Computed values

[DFT-r2SCAN] CaHfCu4Al2 in P-6m2, neutral Hf vacancy, 32-atom cell, from the pure elements (remark: doubtful): E_f = 2.32 eV